First-principles data

Task: estimate the HSE06 on r2SCAN geometries result for an O atom (bonded to 2 In and 2 Zn; 3.37 Å from the defect) at interstitial H (charge +1; as a hydroxyl; nearest metals Zn at 2.4 Å, Zn at 2.5 Å, Zn at 2.5 Å, In at 2.7 Å and Ga at 2.9 Å) in InGaZnO4 in the amorphous state (remark: such values missed their lab check; a learned potential made the glass).
Answer: C_Q(¹⁷O) 1.23 MHz